crystal, symmetry, theory, result
W2Pr2C3, No. 12, DFT (r2SCAN), "majority-minus-minority spin polarisation of the current 0.00 %; lowest Drude plasma frequency in any crystal direction 2.38 eV; ħω_p (largest principal component) 3.52 eV; resistivity × mean free path (ρλ) 26.7 10⁻¹⁶ Ω m²; (ρλ)_min (best transport axis) 20.4 10⁻¹⁶ Ω m²; resistivity × electron MFP, worst axis 36.4 10⁻¹⁶ Ω m²"
Ga3IrY2, No. 194, DFT (r2SCAN), "majority-minus-minority spin polarisation of the current 0.00 %; lowest Drude plasma frequency in any crystal direction 2.49 eV; ħω_p (largest principal component) 3.12 eV; resistivity × mean free path (ρλ) 31.1 10⁻¹⁶ Ω m²; (ρλ)_min (best transport axis) 20.6 10⁻¹⁶ Ω m²; resistivity × electron MFP, worst axis 41.6 10⁻¹⁶ Ω m²"
CdBa, No. 221, r2SCAN+rVV10, "majority-minus-minority spin polarisation of the current 0.00 %; root-mean-square band velocity at EF 6.75 10⁵ m/s; lowest Drude plasma frequency in any crystal direction 4.70 eV; resistivity × mean free path (ρλ) 15.3 10⁻¹⁶ Ω m²; (ρλ)_min (best transport axis) 15.3 10⁻¹⁶ Ω m²; resistivity × electron MFP, worst axis 15.3 10⁻¹⁶ Ω m²"
Y4PtCd, F-43m, DFT (r2SCAN), "majority-minus-minority spin polarisation of the current 0.00 %; lowest Drude plasma frequency in any crystal direction 1.51 eV; ħω_p (largest principal component) 1.51 eV; resistivity × mean free path (ρλ) 40.6 10⁻¹⁶ Ω m²; (ρλ)_min (best transport axis) 40.6 10⁻¹⁶ Ω m²; resistivity × electron MFP, worst axis 40.6 10⁻¹⁶ Ω m²"
hexagonal Co2Ge, P63/mmc, DFT (r2SCAN), "majority-minus-minority spin polarisation of the current 0.00 %; lowest Drude plasma frequency in any crystal direction 2.66 eV; ħω_p (largest principal component) 2.68 eV; resistivity × mean free path (ρλ) 17.2 10⁻¹⁶ Ω m²; (ρλ)_min (best transport axis) 15.4 10⁻¹⁶ Ω m²; resistivity × electron MFP, worst axis 18.3 10⁻¹⁶ Ω m²"
Y4PtTe, Pnma, DFT (r2SCAN), "majority-minus-minority spin polarisation of the current 0.00 %; lowest Drude plasma frequency in any crystal direction 0.92 eV; ħω_p (largest principal component) 3.21 eV; resistivity × mean free path (ρλ) 30.7 10⁻¹⁶ Ω m²; (ρλ)_min (best transport axis) 12.9 10⁻¹⁶ Ω m²; resistivity × electron MFP, worst axis 135.5 10⁻¹⁶ Ω m²"
Pt3Ti2, No. 63, DFT (r2SCAN), "majority-minus-minority spin polarisation of the current 0.00 %; lowest Drude plasma frequency in any crystal direction 3.01 eV; ħω_p (largest principal component) 3.77 eV; resistivity × mean free path (ρλ) 16.0 10⁻¹⁶ Ω m²; (ρλ)_min (best transport axis) 13.2 10⁻¹⁶ Ω m²; resistivity × electron MFP, worst axis 19.7 10⁻¹⁶ Ω m²"
LiTa2Se4, P-3m1, r2SCAN+rVV10, "majority-minus-minority spin polarisation of the current 0.00 %; root-mean-square band velocity at EF 3.40 10⁵ m/s; lowest Drude plasma frequency in any crystal direction 0.83 eV; resistivity × mean free path (ρλ) 27.0 10⁻¹⁶ Ω m²; (ρλ)_min (best transport axis) 18.8 10⁻¹⁶ Ω m²; resistivity × electron MFP, worst axis 207.4 10⁻¹⁶ Ω m²"
InY3C, No. 221, DFT (r2SCAN), "majority-minus-minority spin polarisation of the current 0.00 %; lowest Drude plasma frequency in any crystal direction 0.72 eV; ħω_p (largest principal component) 0.72 eV; resistivity × mean free path (ρλ) 272.2 10⁻¹⁶ Ω m²; (ρλ)_min (best transport axis) 272.2 10⁻¹⁶ Ω m²; resistivity × electron MFP, worst axis 272.2 10⁻¹⁶ Ω m²"
AlHf2, No. 140, DFT (r2SCAN), "majority-minus-minority spin polarisation of the current 0.00 %; lowest Drude plasma frequency in any crystal direction 2.99 eV; ħω_p (largest principal component) 4.67 eV; resistivity × mean free path (ρλ) 13.8 10⁻¹⁶ Ω m²; (ρλ)_min (best transport axis) 9.1 10⁻¹⁶ Ω m²; resistivity × electron MFP, worst axis 18.8 10⁻¹⁶ Ω m²"
Pt2Mo-type Ni2Mo, -, r2SCAN+rVV10, "majority-minus-minority spin polarisation of the current 0.00 %; root-mean-square band velocity at EF 4.45 10⁵ m/s; lowest Drude plasma frequency in any crystal direction 4.09 eV; resistivity × mean free path (ρλ) 8.2 10⁻¹⁶ Ω m²; (ρλ)_min (best transport axis) 5.6 10⁻¹⁶ Ω m²; resistivity × electron MFP, worst axis 12.9 10⁻¹⁶ Ω m²"
Zr4YN5, No. 87, DFT (r2SCAN), "majority-minus-minority spin polarisation of the current 0.00 %; lowest Drude plasma frequency in any crystal direction 6.67 eV; ħω_p (largest principal component) 7.45 eV; resistivity × mean free path (ρλ) 9.4 10⁻¹⁶ Ω m²; (ρλ)_min (best transport axis) 8.2 10⁻¹⁶ Ω m²; resistivity × electron MFP, worst axis 10.1 10⁻¹⁶ Ω m²"